- PaSi2 [#191]: r²SCAN avg. Bader charge (Pa) 1.54 e, avg. Bader charge (Si) -0.77 e
- RbDy2CuSe4 [#63]: r²SCAN+rVV10 avg. Bader charge (Rb) 0.79 e, avg. Bader charge (Dy) 1.88 e, avg. Bader charge (Cu) 0.34 e, avg. Bader charge (Se) -1.22 e